Within HSE06-D3(BJ)//r2SCAN+rVV10, the etch step (*O)Si(OH)3 + H2O(g) → *OH + Si(OH)4(g) (H2O breaking the last Si-O back bond; once the site has reacted with 2 H2O) on α-cristobalite SiO2(101) with 4.9 NH2 per nm² (1.63 nm² cell) (remark: the surface is metastable, as it has a lower form) is found to have a computed gap of the thin slab with its surface states (before the step) of 6.09 eV, a highest occupied level of the slab (before the step, relative to vacuum) of -6.80 eV, a lowest unoccupied level of the slab (before the step, relative to vacuum) of -0.72 eV, a computed gap of the thin slab with its surface states (at the transition state) of 6.23 eV, a computed gap of the thin slab with its surface states (after the step, with any gaseous product gone) of 5.89 eV and a highest occupied level of the slab (after the step, with any gaseous product gone, relative to vacuum) of -6.59 eV.